First-principles data

monoclinic CdGa<sub>5</sub>Al<sub>5</sub>O<sub>16</sub> (Cm), neutral O vacancy (site 1 of 12), 27-atom cell, from the pure elements | TM (remark: doubtful: it includes the strain energy of another functional's geometry) | defect formation energy 3.7 eV
tetragonal ZrIr<sub>2</sub>Pt (P4/mmm), neutral Pt vacancy, 32-atom cell, from the pure elements | DFT-HSE06 (remark: doubtful: it includes the strain energy of another functional's geometry) | defect formation energy 4.2 eV